Computed values

* ScSbO4 in P2_1/c, neutral missing O atom (next to 2 Sb and 1 Sc), 24-atom supercell: HSE06 mean radial displacement of the defect's first coordination shell (positive outward) -0.006 angstrom, max. displacement of host atoms 0.353 angstrom
* Ba2TiPbO6 (barium titanium lead oxide) in Fm-3m, N at the O position, substituted fraction x = 1/18: HSE06 calculated width of the largest electronic gap close to EF 0.844 eV, calculated occupied-unoccupied gap 0.000 eV, total magnetic moment per cell 1 μ_B, largest atomic spin magnetic moment 0.687 μ_B